CHCHCHC adsorbed on the Al/Ru-terminated RuAl(110) surface was studied in optB88-vdW//rev-vdW-DF2 (remark: the same calculation in rev-vdW-DF2 missed its lab check), where its formation energy referenced to gas-phase CH₄ and H₂ equals 4.04 eV. Within RPBE ΔSCF on r²SCAN+rVV10 geometries, an O atom (in C9H21O3Ti; bonded to C and Ti; one of 2 alike) of reacted Ti(OiPr)4 (split into C9H21O3Ti (on Mo and O) and C3H7O (on Mo)) on O-covered Mo(110) (0.50 ML, threefold sites, 2×1) (at a coverage of 0.55/nm²) (remark: not checked against measurements; other products may be lower) is found to have a core-level O 1s binding-energy shift (relative to O bonded to C and Ti in gaseous Ti(OiPr)4, after adding the adsorbate-free surface's work function) of -0.36 eV.